rVV10 gives Y2GeBr2 [R-3m] (remark: without LO-TO splitting) a top optical phonon of 217 cm⁻¹. PBEsol predicts that Cr2AlB [P63/mmc] (-1.6% uniaxial strain along [11-20]) (remark: without LO-TO splitting) has a top optical phonon of 736 cm⁻¹. r2SCAN predicts that Sr2ThLi2Se5 [C2/m] (remark: without LO-TO splitting) has a top optical phonon of 373 cm⁻¹. PET-OMat-S (machine-learned potential) gives CaPdAu [Imma] (remark: without LO-TO splitting) a top optical phonon of 212 cm⁻¹. PBEsol predicts that Hf2TaN3 [Immm] (remark: without LO-TO splitting) has a top optical phonon of 566 cm⁻¹. PBEsol gives BaZn2InSn [I-4m2] (remark: without LO-TO splitting) a top optical phonon of 192 cm⁻¹. r2SCAN predicts that Cs2Ta2TeSSe4 [P1] (on the lattice of Cs2V2TeSSe4) (remark: without LO-TO splitting) has a top optical phonon of 401 cm⁻¹. PET-MAD-S 1.6 (machine-learned potential) gives ScInO3 [R-3] (remark: without LO-TO splitting) a top optical phonon of 635 cm⁻¹.